DFT results

1. GeMg$_2$Se$_4$ in I$\bar{4}$2m: r²SCAN heat of formation -0.95 eV per atom
2. TiIn2 in Cmmm: r²SCAN+SOC heat of formation -0.17 eV per atom
3. BaCl$_6$InLi in P312: PET-MAD-S 1.6 (machine-learned potential) heat of formation -2.06 eV per atom
4. LaMgNO in Pca2$_1$: PBEsol heat of formation -1.99 eV per atom
5. Ga$_4$V$_2$Zr in I4/mmm: LDA (remark: doubtful: it includes the strain energy of another functional's geometry) heat of formation -0.45 eV per atom
6. GaHf$_2$SiZr$_2$ in C2: r²SCAN heat of formation -0.65 eV per atom
7. monoclinic Ga3 S1 Se1 Te1 in Cm, No. 8, 2D form, 1L: PBEsol+D3(BJ) (remark: doubtful: it includes the strain energy of another functional's geometry) heat of formation -0.39 eV per atom
8. AlGa5Si6P6 in Cm: PET-OMat-S (machine-learned potential) heat of formation -0.28 eV per atom
9. AsS$_6$Sb$_3$ in Pmc2$_1$, freestanding sheet, thickness 1 layer: rVV10 heat of formation -0.22 eV per atom
10. Co$_4$NiPt$_5$ in P4/mmm: GAM (remark: doubtful: it includes the strain energy of another functional's geometry) heat of formation -0.08 eV per atom
11. AlMn$_2$Si in P4/mmm: MS-PBEl (remark: doubtful: it includes the strain energy of another functional's geometry) heat of formation -0.25 eV per atom
12. ordered Mg$_{0.2}$Zn$_{0.8}$Sc in P4/mmm: r²SCAN+D3(BJ)-ATM heat of formation -0.35 eV per atom
13. BiCu$_4$Sn$_3$ in Pmm2: SG4 heat of formation -0.05 eV per atom
14. TiCoSi in Pnma: r²SCAN heat of formation -0.78 eV per atom
15. CoGe$_2$NiSc in I$\bar{4}$m2: HSE06 (remark: doubtful: it includes the strain energy of another functional's geometry) heat of formation -0.58 eV per atom
16. Co$_5$GeMn$_6$ in Cmmm: optPBE-vdW (remark: doubtful: it includes the strain energy of another functional's geometry) heat of formation -0.02 eV per atom
17. Ag$_2$Co$_5$CuNi$_4$ in Cm: BEEF-vdW (remark: doubtful: it includes the strain energy of another functional's geometry) heat of formation 0.24 eV per atom
18. S$_2$Se$_4$Sn$_2$V in Cm: TM (remark: doubtful: it includes the strain energy of another functional's geometry) heat of formation -0.50 eV per atom
19. Ca$_3$Se$_4$Sn in P4/mmm: PBEsol heat of formation -1.64 eV per atom
20. ScPdAg in I4mm: r²SCAN heat of formation -0.60 eV per atom
21. Hf$_2$MoSi$_2$Ti in P2$_1$/m: PBEsol heat of formation -0.77 eV per atom
22. AgAlIn$_4$Te$_8$ in P$\bar{4}$2m: LDA heat of formation -0.27 eV per atom
23. hexagonal Ga$_2$S$_3$ in P6$_1$: r²SCAN+D3(BJ) heat of formation -0.89 eV per atom; vs measured: Ga2S3 (Cc): formation enthalpy = -516.3 kJ/mol (298 K)
24. CuPd$_{12}$PtV$_2$ in I4/mmm: BEEF-vdW (remark: doubtful: it includes the strain energy of another functional's geometry) heat of formation -0.13 eV per atom
25. Sr4Ru2CoNiSi4 in I-42m: PBEsol heat of formation -0.55 eV per atom
26. ordered BaSrZn$_{0.5}$Hg$_{0.5}$Bi$_2$ in Cm: PET-OMat-S+D3(BJ) (machine-learned potential) heat of formation -0.70 eV per atom
27. GaBAs2 in P3m1: SCAN (remark: doubtful: it includes the strain energy of another functional's geometry) heat of formation 0.01 eV per atom
28. ordered Sn$_{0.3125}$Ge$_{0.25}$Si$_{0.4375}$ in Pm: MS2 heat of formation 0.18 eV per atom
29. ordered In$_{0.75}$Ga$_{0.25}$P$_{0.25}$As$_{0.75}$ in P3m1: OFR2 (remark: doubtful: it includes the strain energy of another functional's geometry) heat of formation -0.30 eV per atom
30. GeS in P6$_3$mc, freestanding sheet, thickness 1 layer: r²SCAN+rVV10 heat of formation -0.18 eV per atom
31. La3Al3Ga in Imm2: PBEsol heat of formation -0.43 eV per atom
32. ordered Hg$_{0.5}$Zn$_{0.5}$Se$_{0.5}$Te$_{0.5}$ in Pmn2$_1$: LDA heat of formation -0.35 eV per atom